DFT results

We ran r2SCAN on the (11-20) surface plane of rhombohedral AuBaPd2 (R-3m) (9.2 Å film) and found that its DOS near E_F (about ±0.2 eV) is 0.349 states/eV per atom.

When the (110) surface plane of tetragonal FMg2N (I41/amd) (8.9 Å film) is calculated with TASK, the electron affinity (EA) is 1.10 eV.